First-principles data

| compound | symmetry | case | method | remark | result |
|---|---|---|---|---|---|
| WMoSe2S2 | P-6m2 | 2 + 2 superlattice | PET-OMAD-S+D3(BJ) (machine-learned potential) | - | c44 29.00 GPa; maximum phonon frequency at Γ (simulation cell) 452.1 cm-1; Poisson's ratio νH in the Hill approximation 0.230 |
| intermetallic FeCoPt4Ni2 | Pmmm, orthorhombic | superlattice, 2/2 stacking | LDA | - | density of states N(E) averaged over approximately EF ± 0.4 eV 1.276 states/eV per atom; spin polarization around the Fermi energy -21.59 %; maximum local spin moment 2.828 μB |
| Li2SrTa2O7 | I4/mmm | - | GGA-PBEsol | - | ΔHf -2.89 eV atom⁻¹ |
| LaScTa2O8 (lanthanum scandium tantalum oxide) | I-4, tetragonal | - | GGA-PBEsol | - | ΔHf -3.22 eV atom⁻¹ |
| ordered Na0.5Li0.5Te | P3m1, trigonal | - | PBE+D3(BJ) | - | density of states N(E) averaged over approximately EF ± 0.4 eV 0.108 states/eV per atom |
| intermetallic FeNi2 | P-6m2, hexagonal | - | GGA-PBE | - | ΔHf 0.00 eV atom⁻¹ |
| intermetallic Li2AgBi | F-43m, cubic | - | GGA-PBEsol | - | density of states N(E) averaged over approximately EF ± 0.4 eV 0.100 states/eV per atom |
| WSe2 | - | sheet, two layers, parallel, Se over W | r²SCAN+rVV10 | doubtful | EA 3.75 eV |